Computed values

compound  symmetry  system  method  remark  result
4H-silicon carbide  P63mc  complex of a Si-on-C antisite and a C vacancy defect, 4H polytype, charge +1, C1 symmetry, local vibrational mode: the highest of 2, in a phonon gap  r²SCAN  -  fraction of the mode's kinetic energy localized on the defect's Si atom 0.43; fractional contribution to the mode's kinetic energy from one Si neighbor 2.16 Å from the defect Si (top contributor of 2 such neighbors) 0.24; kinetic energy distribution (KED) fraction of the mode for Si at 2.16 Å from the defect Si (lower-share atom of 2) 0.16; vibration angle of the defect's Si atom with respect to the c-axis 27 degrees
rutile GeO2  P42/mnm  Al on Ge's site next to N on O's site, charge +4, C1 symmetry, local vibrational mode: the highest of 4 found about its light atoms  r²SCAN  the defect has a further local mode, which wasn't calculated; further local modes may be missing  fraction of the mode's kinetic energy localized on the defect's N atom 0.51; squared amplitude of the normalised mass-weighted eigenvector on one O atom at a distance of 1.26 Å from the defect N 0.33; squared amplitude of the normalised mass-weighted eigenvector on one O atom at a distance of 1.27 Å from the defect N 0.15; vibration angle of the defect's N atom with respect to the c-axis 45 degrees
zinc-blende GaAs  F-43m  O on As's site next to interstitial H, charge +2, Cs symmetry, local vibrational mode: the 5th highest of 5  r²SCAN  -  fraction of the mode's kinetic energy localized on the defect's O atom 0.56; mode KE fraction on one Ga (2.06 Å from defect O) 0.14; mode KE fraction on one Ga (2.05 Å from defect O) 0.14; tilt of the defect O atom's oscillation direction away from ⟨100⟩ 14 degrees
bixbyite scandium oxide  -  complex of Al substituting for Sc and a Sc vacancy defect, charge 0, C1 symmetry, local vibrational mode: the highest of 2 found about its light atoms, mainly a stretch of O-O  r²SCAN  -  fraction of the mode's kinetic energy localized on the defect's O atom 0.50; normalised kinetic energy distribution (KED) weight in the mode for a neighbouring O atom 1.33 Å away from the defect's O 0.50; tilt of the defect O atom's oscillation direction away from ⟨110⟩ 4 degrees
gallium nitride  -  complex of Ge substituting for Ga and F at an interstitial site, charge 0, Cs symmetry, local vibrational mode: the 8th highest of 8 found about its light atoms, in a phonon gap  r²SCAN  further local modes may be missing  fraction of the mode's kinetic energy localized on the defect's F atom 0.47; mode KE fraction on one Ga (1.99 Å from defect F) 0.09; mode KE fraction on one Ga (2.00 Å from defect F) 0.09; mode KE fraction on one Ge (1.95 Å from defect F) 0.09; squared amplitude of the normalised mass-weighted eigenvector on one N atom at a distance of 2.28 Å from the defect F 0.02; vibration angle of the defect's F atom with respect to the c-axis 16 degrees
zinc-blende InP  F-43m  Be on In's site next to Mg on In's site, charge 0, Cs symmetry, local vibrational mode: the 6th highest of 11 found about its light atoms, mostly of atoms other than the defect's Be and Mg, in a phonon gap  r²SCAN  the defect has a further local mode, which wasn't calculated; further local modes may be missing  mode KE fraction on one P (2.21 Å from defect Be) 0.31; mode KE fraction on one P (2.24 Å from defect Be) 0.23; higher of the kinetic energy distribution (KED) fractions for the 2 phosphorus atoms 2.19 Å from the defect's beryllium 0.06; fraction of the mode's kinetic energy on a P atom 2.19 Å from the defect's Be atom (smaller fraction of 2 such atoms) 0.06
cubic yttrium oxide  Ia-3  complex of Al substituting for Y and an O vacancy defect, charge +2, C1 symmetry, local vibrational mode: the 3rd highest of 3  r²SCAN  the structure may be metastable in r2SCAN; may lie within the host's longitudinal optical band  fraction of the mode's kinetic energy localized on the defect's Al atom 0.18; fractional contribution to the mode's kinetic energy from the larger contributor of 2 oxygen atoms 1.83 Å from the defect's aluminum 0.10; squared amplitude of the normalised mass-weighted eigenvector on one O atom at a distance of 1.86 Å from the defect Al 0.08; kinetic energy distribution (KED) fraction for one oxygen atom in the vicinity of the defect 0.07; squared amplitude of the normalised mass-weighted eigenvector on one O atom at a distance of 1.82 Å from the defect Al 0.04; fraction of the mode's kinetic energy on an O atom 1.83 Å from the defect's Al (smaller fraction of 2 such atoms) 0.04
hexagonal lanthanum oxide  -  complex of Zr substituting for La and H at an interstitial site, charge 0, C1 but nearly Cs symmetry, local vibrational mode: the highest of 5  r²SCAN  the structure may be metastable in r2SCAN  fraction of the mode's kinetic energy localized on the defect's H atom 0.97; vibration angle of the defect's H atom with respect to the c-axis 89 degrees